First-principles data

crystal & space group & system & functional & remark & result & experiment \\
\hline
NaCl-type ThN & - & - & DFT (r2SCAN) & - & shear modulus 91 GPa; Young's modulus 236 GPa & - \\
triclinic MnGa$_{7}$Si$_{8}$O$_{28}$ & #1 & - & DFT (r2SCAN) & - & bulk modulus 128 GPa & - \\
tetragonal ScZr$_{4}$N$_{5}$(0 0 1) surface & #87 & - & DFT (r2SCAN) & - & surface energy 1.6 J/m2 & - \\
orthorhombic Ti$_{3}$N$_{2}$(0 1 0) surface & #71 & - & r2SCAN+rVV10 & - & work function 3.5 eV & - \\
cubic Sr$_{2}$AuSb & #225 & elements: metals & r2SCANh & - & energy of the cheapest swap of two unlike atoms 1.46 eV & - \\
Sn3WO6 & C2/c & (001) surface & r2SCAN+U & - & surface energy 0.1 J/m2 & - \\
Na8Tl7PbNi8F48 & P3 & - & DFT (r2SCAN) & - & formation energy -2.3 eV/atom & - \\
monoclinic Sc$_{5}$ZrN$_{4}$ & #8 & - & DFT (r2SCAN) & - & volume 14 Å³/atom & - \\
tetragonal AgCd$_{2}$AlSe$_{4}$ & #121 & - & hybrid DFT (HSE06) & - & calculated band gap 1.8 eV & - \\
monoclinic Ba$_{2}$VS$_{4}$ & #11 & - & r2SCAN+rVV10 & the magnetic order is undecided & net magnetic moment 0.1 μB/atom & - \\
Bi4Si3O12 & I-43d & - & r2SCAN+rVV10 & - & density 6.87 g/cm³; energy above competing phases -18 meV/atom; cohesive energy 5.32 eV/atom & density 6.6 g/cm³ (eulytite, 298 K, specific gravity) \\
perovskite-type EuRh$_{3}$B & - & - & r2SCAN+rVV10 & - & density 10.56 g/cm³; energy above competing phases 29 meV/atom; cohesive energy 5.77 eV/atom; states at Fermi level 1.63 per eV per atom & - \\
monoclinic SbO(PO$_{4}$) & #15 & - & G0W0 from r2SCAN & - & calculated band gap by G0W0 6.09 eV & - \\
Ni3Sn-type La$_{3}$Al & #194 & - & DFT (r2SCAN) & - & elongation of the equilibrium shape 1.11; flatness of the equilibrium shape 1; share of the equilibrium shape on its main form of face 33 %; mean surface energy of the equilibrium shape 0.841 J/m²; formation energy of a 5 nm particle -0.054 eV per atom; sphericity of the equilibrium shape 0.95 & - \\
tetragonal NbMnPd$_{6}$ & #123 & - & DFT (r2SCAN) & the magnetic order is undecided & largest atomic moment 4.28 μB; magnetisation 0.45 T; size of the spin polarisation at Fermi level 16 %; lead of parallel spins over the best other order 2 meV per magnetic atom & - \\
monoclinic MgFeP$_{4}$O$_{12}$ & #15 & - & r2SCAN+U & - & shear modulus 43 GPa; Young's modulus 106 GPa & - \\
AgCu2AsS4 & I-42m & - & DFT (r2SCAN) & - & electronic permittivity by r2SCAN 12.05 & - \\
zinc-blende SiC(1 0 0) surface & - & - & DFT (r2SCAN) & may be polar & surface energy 3.6 J/m2 & SiC (phase not stated): mean surface energy 2.8 J/m² (ceramic) \\
wurtzite-stannite Cu$_{2}$MgSiS$_{4}$ & - & - & DFT (r2SCAN) & - & binding energy of a hydrogen-like donor 62.3 meV; orbital radius of a hydrogen-like donor 14.4 Å; static permittivity that screens a point charge 8.0 & - \\
cristobalite-type BAsO4 & I-4 & - & hybrid DFT (HSE06) & - & calculated least direct gap 7.28 eV & - \\
rhombohedral Cd$_{4}$ZnTe$_{5}$(01-120) surface & #160 & - & HSE06, as a correction to r2SCAN+rVV10 & - & ionisation energy by HSE06 5.66 eV; electron affinity by HSE06 4.08 eV & - \\
monoclinic Bi$_{4}$SbSi$_{5}$O$_{18}$ & #6 & - & hybrid DFT (HSE06) & the magnetic order is undecided & net magnetic moment 0.0 μB/atom & - \\
orthorhombic TbScO$_{3}$ & #62 & - & DFT (r2SCAN) & - & density 6.79 g/cm³; energy above competing phases 4 meV/atom & - \\
Rh2B & Pnma & - & DFT (r2SCAN) & - & density 10.45 g/cm³; energy above competing phases 83 meV/atom; cohesive energy 5.92 eV/atom; states at Fermi level 0.77 per eV per atom & - \\